Formula	Symmetry	Case	Method	Remark	Result
K2PdC2	P-3m1	under uniaxial strain of -1.2% in the [0001] direction	vdW-DF-cx	-	E_strain 2.952 meV/atom; uniaxial stress σ (positive in tension) -3.377 GPa
Hf4PtSi3	Pm	+4.5% biaxial strain in the (001) plane, other dimensions held	PET-OMat-S (machine-learned potential)	-	E_strain 73.47 meV/atom; mean in-plane stress σ∥ (positive = tensile) 13.19 GPa
ordered InP0.5As0.5	P-4m2	applied [110]–[001] shear of +1.2%	GFN1-xTB (tight binding)	-	E_strain 0.281 meV/atom; shear component of the stress tensor 0.284 GPa
yttrium niobate (YNbO4)	P2_1	under uniaxial strain of +2.25% in the [001] direction	MACE-MPA-0 (machine-learned potential)	-	E_strain 3.902 meV/atom; uniaxial stress σ (positive in tension) 4.454 GPa
In2Al3NP4	Cm	biaxially strained by +1% in the (010) plane	GFN1-xTB (tight binding)	-	E_strain 1.572 meV/atom; mean in-plane stress σ∥ (positive = tensile) 1.192 GPa
GeBiSbS4	R3m	biaxially strained by +1% in the (0001) plane	rev-vdW-DF2	-	E_strain 1.319 meV/atom; mean in-plane stress σ∥ (positive = tensile) 0.937 GPa
ordered Sn0.25Si0.5Ge0.25O2	C2	under uniaxial strain of +3.6% in the [010] direction	DFT (PBEsol)	-	E_strain 1.773 meV/atom; uniaxial stress σ (positive in tension) 1.073 GPa
Hf2Zr3Ti2N7	C2/m	under uniaxial strain of -3% in the [001] direction	SevenNet-0 (machine-learned potential)	-	E_strain 10.66 meV/atom; uniaxial stress σ (positive in tension) -10.23 GPa
anti-CdI2-type dititanium oxide	-	biaxially strained by -1.5% in the (0001) plane	PET-OMAD-S (machine-learned potential)	-	E_strain 5.252 meV/atom; mean in-plane stress σ∥ (positive = tensile) -4.781 GPa
BiSb3SeTe5	Cm	biaxially strained by -1.5% in the (100) plane	PBE+D3(BJ)	-	E_strain 3.217 meV/atom; mean in-plane stress σ∥ (positive = tensile) -1.113 GPa
tetragonal perovskite barium titanate	-	under uniaxial strain of -2% in the [100] direction	rigid-ion Morse (force field)	doubtful	E_strain 2.254 meV/atom; uniaxial stress σ (positive in tension) -2.867 GPa
TiTaNb5N7	I4mm	applied [001]–[100] shear of +3.6%	PET-OMat-S (machine-learned potential)	-	E_strain 2.985 meV/atom; shear component of the stress tensor 2.490 GPa
2H-gallium phosphide	-	(0001) biaxial strain, ε∥ = +1.5%, ε⊥ = 0	PET-OMAD-S (machine-learned potential)	-	E_strain 5.312 meV/atom; mean in-plane stress σ∥ (positive = tensile) 2.745 GPa
ordered FeGe0.5Si0.5	P-6m2	biaxially strained by +2% in the (0001) plane	MACE-MPA-0 (machine-learned potential)	-	E_strain 11.07 meV/atom; mean in-plane stress σ∥ (positive = tensile) 6.116 GPa
In2GaAs3	Imm2	(001) biaxial strain, ε∥ = +2%, ε⊥ = 0	DFT (PBE)	-	E_strain 7.132 meV/atom; mean in-plane stress σ∥ (positive = tensile) 2.152 GPa
ordered MoSSe0.5Te0.5	P3m1	uniaxial strain ∥ [11-20]: +2%, transverse dimensions constant	PET-MAD-S 1.6+D3(BJ) (machine-learned potential)	-	E_strain 4.501 meV/atom; uniaxial stress σ (positive in tension) 3.488 GPa